InGa₆Sb₇ (Imm2, #44), ε_[010] = -0.75%, uniaxial
functional: GGA-PBEsol
a: 4.369 angstrom
lattice parameter b: 30.33 angstrom
lattice constant c: 6.183 angstrom
density ρ: 5.616 g/cm3
average nearest-neighbor distance ⟨dNN⟩: 2.652 angstrom
shortest bond length from Sb to its first coordination sphere: 2.638 angstrom

CaMn₂PbO₆ (Amm2, #38)
functional: PBE+U
a: 3.767 angstrom
lattice parameter b: 7.529 angstrom
lattice constant c: 8.512 angstrom